Calculated properties

crystal; symmetry; case; functional; remark; result
dissociation of adsorbed CH3CH2OH into adsorbed CH2CH2OH and H on CO-precovered Ir(111) (7.8 CO per nm²); -; A = 1.03 nm²; harmonic transition-state theory on optB88-vdW//rev-vdW-DF2; "the same calculation in rev-vdW-DF2 missed its lab check on clean surfaces' barriers; the barrier may be too high, as the path starts above the reactants' lowest state; the layer rearranges into a higher form than its reference, and a lower one may exist"; log10(sr) at 300 °C, with sr the reactive sticking coefficient without blocking by the layer -10.9
interstitial H near the interfaces of the HfO2/SiO2/Si(110) structure; -; Δz = 0.6 Å into Si from interface 1 (top (110) face, Si against SiO2), 1 Si bonded in the +1 state, 1 Si in the -1 state; hybrid DFT (HSE06); "one site in one model; its depth differs with its charge; this method missed its lab check"; "(+1/-1) charge transition level above the Si VBM 0.93 eV; CTL (+1/-1) depth below the Si CBM 0.20 eV; thermodynamic charge-state transition energy (+1/-1) measured from the valence band top of amorphous SiO2 4.47 eV; (+1/-1) charge transition level below the CBM of amorphous SiO2 3.01 eV; thermodynamic charge-state transition energy (+1/-1) measured from the valence band top of amorphous HfO2 3.78 eV; (+1/-1) charge transition level below the CBM of amorphous HfO2 1.77 eV"
OH⁻-mediated Si–Ge bond scission in the SiGe model cluster Si(GeH3)(OH)2-GeH3 in water; -; 2 additional explicit water molecules, 1 M etchant, associative mechanism; LC-ωPBE-D3(BJ)/SMD//B3LYP-D4; "this method missed its lab check; ωB97M-V's barriers for Ge and SiGe are far above those from measured etch rates"; "Gibbs free energy barrier at 25 °C (largest rise from the reactants or any preceding minimum) 53.5 kJ/mol; decadic logarithm of the Eyring–Polanyi rate per bond in s⁻¹ at 25 °C with etchant at 1 mol dm⁻³ 3.4"
Si-precovered Ru(0001) (12.6 Si per nm²) with adsorbed RuCl2(CO)3; -; A = 1.59 nm²; RPBE//rev-vdW-DF2; "the same calculation in rev-vdW-DF2 missed its lab check on clean surfaces; the surface itself rearranges; an adsorbed state may be short-lived; it may split as it lands; the layer has a lower arrangement that the search missed; the search may have missed a lower arrangement of the layer; the clean surface's cell may differ in width"; ΔE_ads relative to the clean surface (positive = weaker adsorption) 1.15 eV
a single Co adatom on Ti(0001) under 1.5% of biaxial tension; -; -; transition-state theory on r²SCAN+rVV10 with PBEsol's prefactor; "not checked against measurements; the adatom is metastable, as it's lower once it enters or rearranges the surface; functionals disagree on its spin; only a scale, as the barrier is under 3 kT"; "jump rate per path along the easiest diffusion direction at 250 °C 2e+11 s⁻¹; jump rate per path along the easiest diffusion direction at 400 °C 3.8e+11 s⁻¹"
hydroxylated (-111) surface of monoclinic HfO2, bearing 2.3 terminal and 2.3 bridging OH groups per square nanometre; -; "reaction O-H* + O-Sn(NMe2)3* → (O)2Sn(NMe2)2* + HNMe2 (later ligand exchange; following O-H* + Sn(NMe2)4 → O-Sn(NMe2)3* + HNMe2; the grafted Sn is bonded to two O of the surface), surface supercell of 1.31 nm²"; HSE06-D3(BJ)//r²SCAN+rVV10; "r2SCAN+rVV10 missed its lab check on barriers; other bonds change too"; energetic span of the reaction path, desorption included (largest rise from any state to a later one) 1.89 eV
H3PO4-assisted hydrolysis of the Si–O bond in SiF3-OTi(OH)3 (titanium silicate cluster model) in aqueous solution; -; 3 additional explicit water molecules, 1 M etchant, associative mechanism; ωB97M-V/C-PCM//B3LYP-D4; "this method missed its lab check; includes the metal's uptake of water; the metal may hold too few waters; forms with a further bridge, which can be much lower, were left out"; "Int3 adduct free energy vs. free reactants (25 °C) 6.9 kJ/mol; relative Gibbs free energy of transition state 4 at 25 °C (Si–O bond cleavage and H transfer, separated reactants = 0) 39.7 kJ/mol; ΔG(separated reactants → product complex) at 25 °C 22.3 kJ/mol"
interstitial Ga near the interface of amorphous Al2O3 on amorphous InGa3Zn2O8; -; 6.8 Å into the amorphous InGa3Zn2O8 from interface 1, bonded to 4 O at charge +3, bonded to 1 In + 3 O at charge +1; hybrid DFT (HSE06); "one site in one model; one charge is only metastable; includes a wider rearrangement of the stack; not converged with the cell's size; this method missed its lab check"; "thermodynamic charge-state transition energy (+3/+2) measured from the valence band top of amorphous InGa3Zn2O8 4.32 eV; (+3/+2) charge transition level below the CBM of amorphous InGa3Zn2O8 -1.46 eV; thermodynamic charge-state transition energy (+3/+2) measured from the valence band top of amorphous Al2O3 4.10 eV; (+3/+2) charge transition level below the CBM of amorphous Al2O3 1.34 eV"
Al0.25Ga0.75N capped with Si3N4 on its polar surfaces; -; "Si atom (bonded to 3 N at 1.77 to 1.86 Å; 0.0 Å from the defect's centre; 5.2 Å into the amorphous Si3N4 from the interface at the N face (000-1) of Al0.25Ga0.75N) at a Si dangling bond (backed by three N) (charge -1; 5.2 Å into the amorphous Si3N4 from the interface at the N face (000-1) of Al0.25Ga0.75N) in a stack"; HSE06 ΔSCF; "atoms' shifts narrowly missed their lab check; one small model of the interface; the frozen core made Si's shifts 12% too large in test molecules"; Si 2p core-level shift relative to the same atom in the defect-free structure -1.85 eV
the aqueous oxidation of the Si-Si bond of SiH(OSiH3)(SiH3)-SiH3 (a cluster model of silicon's native oxide) by H2O2 with HF; -; 3 further explicit waters, etchant at 1 mol/L, its parts already together, an alternative to the lowest path found, one-step oxidation; ωB97M-V/SMD//B3LYP-D4; this method missed its lab check; Gibbs free energy barrier at 25 °C (largest rise from the reactants or any preceding minimum) 108.1 kJ/mol
wurtzite GaN; P63mc; B on Ga's site next to interstitial Ga, in its lowest form at each charge; hybrid DFT (HSE06); not checked against measurements; "hydrostatic strain-induced shift in formation energy for charge state q = +1 at ΔV/V = -1.5%, with EF at the valence band maximum 264 meV; hydrostatic strain-induced shift in formation energy for charge state q = +1 at ΔV/V = +1.5%, with EF at the valence band maximum -258 meV; change in defect formation energy at -2% biaxial strain in the (001) plane for charge state +1, with the Fermi level at the VBM 690 meV; change in defect formation energy at +2% biaxial strain in the (001) plane for charge state +1, with the Fermi level at the VBM -536 meV; ΔE_form (-1% strain, uniaxial stress ∥ [100], q = +1, EF at VBM, most stable orientation) 92 meV; ΔE_form (+1% strain, uniaxial stress ∥ [100], q = +1, EF at VBM, most stable orientation) -111 meV"
platinum dialuminide (PtAl2); Fm-3m; Cd diffusion by exchange with a vacancy, occupying the Al lattice site, associated with a missing Al atom; optB86b-vdW on r²SCAN geometries; "not checked against measurements; activation energies built on it missed their lab check"; "migration barrier in all three dimensions 0.90 eV; highest saddle-point energy for solute jumps, relative to the most stable solute–vacancy pair 0.48 eV"
IrAl; Pm-3m; Y diffusion by exchange with a vacancy, occupying the Ir lattice site, associated with a missing Ir atom; PBEsol on r²SCAN geometries; "not checked against measurements; may not be converged with the cell's size"; solute–vacancy binding enthalpy at 0 K (positive when the pair is bound) 0.41 eV
alpha-quartz silicon dioxide; P3221; complex of a Zr dopant on a Si site and a S dopant on an O site (ZrSi–SO), charge +3, spin 1/2, about C1 symmetry, nucleus: O with 1 Si at 1.66 Å and 1 Zr at 1.88 Å, 2.92 Å from the atom with the most spin; hybrid DFT (HSE06); -; "oxygen-17 hyperfine interaction tensor eigenvalue closest to zero -4.99 MHz; principal component of A(¹⁷O) with the second-largest magnitude -5.04 MHz; largest-magnitude principal value of the ¹⁷O hyperfine tensor -12.5 MHz; core spin-polarisation contribution to A_iso(¹⁷O) 1.70 MHz"
amorphous In-Zn oxide (In:Zn = 1:5); -; "O atom (bonded to 1 In and 3 Zn; 3.83 Å from the defect) at an O vacancy (charge +2; the missing O was bonded to 2 In and 2 Zn; nearest metals Zn at 2.0 Å, In at 2.4 Å, Zn at 2.6 Å, In at 2.9 Å and Zn at 3.3 Å)"; DFT (r2SCAN); "not checked against measurements; a learned potential made the glass; without the cell's charged background, about 0.2 eV higher per unit of positive charge; with the core hole its sign may differ"; "initial-state ΔBE(O 1s) vs. the O mean in the defect-free film 0.04 eV; defect-induced initial-state shift in the O 1s binding energy of the same atom -0.05 eV"
Ge(111), with one H on each top Ge atom; -; etch step Br2(g) → Br (on a further Ge) + Br (on the site's own Ge), with the surface's Ge-Ge and Ge-Ge (the named bond) parted, and Ge-H formed (the first reaction of Br2 near the Ge-Ge back bond of (*Ge)3GeH), 1.25 nm² cell; HSE06-D3(BJ)//r²SCAN+rVV10; "r2SCAN+rVV10 missed its lab check on barriers; a lower path may exist; another bond may react more easily"; "activation barrier relative to the adsorbed reactants 0.87 eV; transition-state energy relative to the separated reactants 0.44 eV; reverse activation energy 0.94 eV; largest energy rise from any state to a later one on the reaction profile (overall barrier) 0.87 eV"
amorphous InGaZnO4 of low density (4.75 g/cm³); -; "In atom (bonded to 3 O and 1 H; to 4 O without the defect; 1.87 Å from the defect) at an O vacancy with one H 4.3 Å away (charge +1; as H on metal; the missing O was bonded to 2 In and 1 Ga; the metals nearest to the vacant site are Ga at 1.9 Å, In at 2.4 Å, In at 2.9 Å, Zn at 3.3 Å and Zn at 4.0 Å)"; HSE06 on r²SCAN geometries; "such values missed their lab check, which had only other elements; a learned potential made the glass"; nuclear quadrupole interaction constant C_Q(¹¹⁵In) 345 MHz
antipolar o-HfO2 (Pbca) with 3.12% of cation sites occupied by Sc and 3.12% by P; -; zero pressure, one Hf30ScPO64 SQS; r²SCAN+rVV10; -; "average effective coordination number of O 3.3; average first-shell bond length of O 2.091 Å"
ruthenium monosilicide (RuSi); Pm-3m; Ag diffusion by exchange with a vacancy, at a Ru lattice site with a paired Ru vacancy, rich limits bounded by the pure elements or by spontaneously forming vacancies, no competing compounds included; DFT (r2SCAN); "this method missed its lab check; may not be converged with the cell's size; an upper bound; diffusion in real samples may be far faster"; "diffusion activation energy at the equilibrium vacancy concentration under Ru-rich conditions 4.47 eV; diffusion activation energy at the equilibrium vacancy concentration under Si-rich conditions 4.20 eV"
protolysis reaction Al(CH3)2Cl(g) + (CH3)3CNH2(g) → Al((CH3)3CNH)(CH3)Cl(g) + CH4(g); -; -; ωB97X-D3(BJ); -; "length of the newly formed Al–N bond in the first product 1.76 Å; BO_Mayer(Al–N) of the new bond in product 1 1.25; charge on Al in the first product from Hirshfeld population analysis 0.55 e; newly formed H–C bond distance in product 2 1.10 Å; Mayer bond index for the H-C bond formed in the second product 1.00"
Si4O5N2 on Si(001); -; "Si atom (bonded to 2 O at 1.64 to 1.67 Å, 1 N at 1.73 Å and 1 Si at 2.42 Å; 1.5 Å from the defect's centre; 1.5 Å into the amorphous Si4O5N2 from the interface) at an N vacancy (charge 0; spin moment 1 μB; 0.4 Å into the amorphous Si4O5N2 from the interface) in a stack"; PBEsol ΔSCF on HSE06 geometries; "atoms' shifts narrowly missed their lab check; one small model of the interface; the frozen core made Si's shifts 12% too large in test molecules; includes this model's interface dipole"; "initial-state (IS) core-level shift ΔEIS of Si 2p, with the mean binding energy inside the defect-free silicon taken as zero 1.34 eV; Si 2p XPS shift, screening part (ref. average peak position inside defect-free silicon) 0.96 eV"
gas-phase ligand-exchange reaction InCl3 + SiH2I2 → InCl2I + SiH2ClI; -; -; transition-state theory with Eckart tunneling on CCSD(T)//ωB97X-D3(BJ); "not checked against measurements; its basis overbinds saddles with such heavy atoms, so the barrier is probably too low"; "log10 of the high-pressure-limit rate constant (cm³ molecule⁻¹ s⁻¹) at 100 °C -18.1; log10 of the high-pressure-limit rate constant (cm³ molecule⁻¹ s⁻¹) at 200 °C -17.5; log10 of the high-pressure-limit rate constant (cm³ molecule⁻¹ s⁻¹) at 300 °C -17.0; log10 of the high-pressure-limit rate constant (cm³ molecule⁻¹ s⁻¹) at 400 °C -16.7"
amorphous In-Ga-Zn-O (In:Ga:Zn = 3:2:1); -; "O atom (neighbours Ga at 1.86 Å (which has 4 O), In at 2.16 Å (5 O), In at 2.46 Å (6 O); 2.06 Å from the defect) at an O vacancy (charge +2; the missing O was bonded to 2 In and 1 Ga; nearest metals Ga at 2.1 Å, In at 2.4 Å, In at 2.4 Å, In at 3.5 Å and Ga at 3.7 Å), broadening width 1 eV, energies corrected to reproduce the experimental peak in ZnO"; LAK with a full core hole on r²SCAN geometries; "such values missed their lab check; a learned potential made the glass"; "O K-edge onset energy (σ = 0.25 Mb) 531.10 eV; centre of gravity of the oxygen K-edge X-ray absorption spectrum over 528–548 eV 538.24 eV; energy position of peak 1 of 2 in the O K-edge X-ray absorption near-edge structure 533.3 eV; O K-edge photoabsorption peak location (no. 2 of 2) 543.0 eV"
a-InGaO (In:Ga = 2:1); -; "O atom (bonded to 3 In and 1 Ga; 3.19 Å from the defect) at an O vacancy (charge 0; the missing O was bonded to 2 In and 1 Ga; nearest metals In at 1.7 Å, Ga at 1.9 Å, In at 2.4 Å, In at 3.4 Å and In at 3.4 Å)"; HSE06 on r²SCAN geometries; "such values missed their lab check; a learned potential made the glass; it may ionize in a larger cell"; electric quadrupole coupling constant C_Q of the O-17 nucleus 4.59 MHz
interfacial V in the Cu(111)/N-TiN(111) coincidence interface (N-terminated TiN); -; substituting on the most compressed Cu site, one solute atom per 0.66 nm², matched at 4:3 surface cells, rotated by 30°, TiN strained by -2.4% and -2.4%; DFT (r2SCAN); "not checked against measurements; an idealized interface, with no sites tried inside the TiN; the two sides sheared, so it depends on the coverage"; E_seg relative to a substitutional site in bulk Cu (negative if bound) -0.14 eV
a-Al2O3 surface at a coverage of 7.2 OH/nm²; -; band of the Hf-Cl stretch of Cl bonded to Hf (one mode per cell) at the reacting site after the step O-H* + HfCl4 → O-HfCl3* + HCl, simulation cell of 1.1 nm²; DFT (PBEsol); "such values missed their lab check in r2SCAN+rVV10; one small patch, and a learned potential made the glass; other bonds also changed, which the equation doesn't show; the product may have lower forms; less sure, as it couples to atoms that were held"; harmonic normal-mode frequency 348 1/cm
adsorbate-free Si0.75Ge0.25(001)-2×1; -; band of the Si-H stretch of SiH bonded to three Si (one mode per cell) at the reacting site after the step PH3(g) → PH2* + H* (at the two atoms of one dimer (bare Si and bare Si)), simulation cell of 2.4 nm²; rev-vdW-DF2; "not checked against measurements; the product may have lower forms"; IR band intensity per simulation cell (electric field along the surface normal) 12 km/mol
zirconium monocarbide (ZrC); Fm-3m; under (110)[1-10] shear, all other stress components relaxed; RPBE; "the same calculation in r2SCAN missed its lab check; in r2SCAN an instability sets in before the peak"; ideal shear strength τ_max (first peak of true stress vs. strain) 26.6 GPa
4H-SiC; P63mc; Mg on Si's site next to interstitial F, in its lowest form at each charge; DFT (r2SCAN); "the spin is unsure; not checked against measurements"; "relaxation volume of the defect with charge +1, electron chemical potential at the VBM 15.4 Å³; trace of the relaxation volume tensor for q = +1, EF at the CBM 15.8 Å³; rate of change of the formation energy with equibiaxial tensile strain in (001), charge +1, Fermi level at the top of the valence band -324 meV/%; minimum ∂E_form/∂ε over orientations, uniaxial tension along [100] with lateral relaxation, charge state +1, Fermi level at Ev -133 meV/%; strain coefficient of the formation energy (tension positive) for uniaxial loading along [100] with free lateral relaxation, most positive over orientations, charge +1, Fermi level at EV -128 meV/%"
Ta(NtBu)(NEt2)3 adsorbed on fluorinated rutile SnO2(110), with 4.7 terminal F and 4.7 bridging F per nm²; -; non-dissociative adsorption, θ = 0.58 nm⁻²; r²SCAN+rVV10; "not checked against measurements; the gap nearly closes, so it's sensitive to the cell and method; depends on the slab's thickness"; E_slab+ads − E_slab − E_ads,free -2.55 eV
Pd(111) (clean surface); -; "O atom (in OH; bonded to H, and to 2 Pd of the surface; donating an H bond to O) of reacted H2O2 (split into 2 × OH (on Pd)), adsorption density 0.95 nm⁻²"; PBEsol ΔSCF on r²SCAN+rVV10 geometries; other products may be lower; EB(O 1s) (EF = 0, calibrated to one experimental line) 529.77 eV
reaction HfCp2NCl* → HfCp2Cl* + N* on Hf/N-terminated HfN(100); -; -; RPBE//rev-vdW-DF2; only an estimate, as no saddle converged; activation energy from the adsorbed reactant 3.50 eV